Compound & Symmetry & System & Method & Remark & Result \\
\hline
monoclinic CuYSTe & P2$_1$/c, No. 14 & (010)-oriented surface, thickness t = 7.4 Å & HISS+SOC & - & electron affinity 4.0 eV \\
orthorhombic BaTeS$_3$ & Pnma, No. 62 & - & WC & doubtful: it includes the strain energy of another functional's geometry & formation energy -1.0 eV per atom \\
tetragonal Cu$_2$YCa$_2$ & P4/mbm, No. 127 & neutral Y monovacancy, relative to the pure elements, supercell of 30 atoms & r²SCAN & - & formation energy 1.0 eV \\
Cu3Si & Pm-3m & (111) surface, 10.4 Å film & r²SCAN & - & work function 4.9 eV \\
trigonal Nb$_5$Ta$_3$C$_6$Si$_2$ & P3m1, No. 156 & W on the Ta site (site 3 of 3), dopant: W, 11.1% & PBEsol & doubtful & density of states within about 0.4 eV of the Fermi level 0.407 states/eV per atom \\
tetragonal CaSnN2 & I-42d, no. 122 & O_N, 1 in 16 & SCAN+rVV10 & doubtful: it includes the strain energy of another functional's geometry & substitution energy -2.0 eV \\
tetragonal AuZr$_2$Ge$_2$ & P4/mbm, No. 127 & Hf on the Zr site, substituted fraction x = 1/12 & HSE06 & - & density of states within about 0.4 eV of the Fermi level 0.312 states/eV per atom \\
B2 AlRu & Pm$\bar{3}$m, No. 221 & Pb on the Ru site, substituted fraction x = 1/16 & optB88-vdW & - & density of states within about 0.4 eV of the Fermi level 0.626 states/eV per atom \\
NbNi2Al3 & P4/mmm & - & r²SCAN & - & formation energy -0.6 eV per atom \\
hexagonal Sn$_2$Pd$_6$Si & P$\bar{6}$2m, No. 189 & - & PET-MAD-S 1.6 (machine-learned potential) & - & shear modulus (Hill average) 37.90 GPa; Young's modulus (Hill average) 104.0 GPa; elastic constant C11 202.9 GPa; elastic constant C12 118.8 GPa; elastic constant C13 121.4 GPa; elastic constant C33 135.3 GPa \\
tetragonal ZnCd$_4$SeTe$_4$ & I$\bar{4}$m2, No. 119 & neutral Te antisite on the Cd site (next to 2 Se and 2 Te), calculated in a cell of 30 atoms & PBEsol & doubtful: the moment doesn't fit the electron count, so bands are partly filled on this k-mesh & net spin moment of the cell 1.455 μB; largest spin moment on one atom 0.450 μB \\
cubic Al$_8$Cu$_3$Ru & Pm$\bar{3}$m, No. 221 & Li on the Cu site, substituted fraction x = 1/6 & PET-MAD-S 1.6 (machine-learned potential) & - & substitution energy 1.3 eV \\
orthorhombic Al$_3$Ga$_4$MgBa$_2$ & C222, No. 21 & In on the Ga site (site 3 of 3), substituted fraction x = 1/12 & HSE06 & - & substitution energy 0.2 eV \\
Zn$_5$Sc$_4$Sr & - & film with its surfaces parallel to the (110) planes, film thickness ~7 Å, plane indexed on the ordered lattice, Na replacing the outermost Sr atoms & r²SCAN & - & density of states within about 0.2 eV of the Fermi level 0.870 states/eV per atom \\
trigonal AlIn$_3$N$_3$As & P3m1, No. 156 & S on the As site, substituted fraction x = 1/4 & HSE06 & - & density of states within about 0.4 eV of the Fermi level 0.043 states/eV per atom \\
tetragonal V$_2$Ti$_2$GeSi & P4mm, No. 99 & Hf on the vanadium site, substituted fraction x = 1/8 & PET-OMat-S (machine-learned potential) & - & substitution energy 0.8 eV \\